Simulation summary

Calculations on Na4Au2SbAs (space group Amm2) with r²SCAN (remark: doubtful: it includes the strain energy of another functional's geometry) yield a Na2AuSb–Na2AuAs mixing energy (Cmcm endmembers as reference) of 4.926 meV/atom.